{"compound": "rhombohedral AlLaO3", "space_group": "No. 167", "system": "temperature: 600", "method": "HSE06", "lattice thermal conductivity along the most conductive direction at 600 K from the Boltzmann transport equation with HSE06 [W m-1 K-1]": 5.81, "mean phonon thermal conductivity κph at 600 K for isotopically pure material (Boltzmann transport, HSE06) [W m-1 K-1]": 5.09, "4ph share of the total scattering rate of heat-carrying phonons at 600 K (HSE06 phonon BTE) [%]": 16.0, "phonon mean-free-path at a normalised accumulated thermal conductivity of 0.5 at 600 K (Peierls–Boltzmann equation, HSE06) [nm]": 1.6, "a-axis lattice thermal conductivity at 600 K (BTE, HSE06) [W m-1 K-1]": 4.72, "κph,b (600 K, HSE06 BTE) [W m-1 K-1]": 4.72}
{"compound": "Ti2Nb3Co4CuGe5", "space_group": "R3m", "method": "HSE06", "computed band gap [eV]": 1.20}